First-principles data

Formula & Symmetry & Method & Mean atomic volume [Å^3/atom] \\
\hline
HgSSn & P3m1 & MS0 & 27 \\
CsTl2NbTe4 & I-42m & AM05 & 40 \\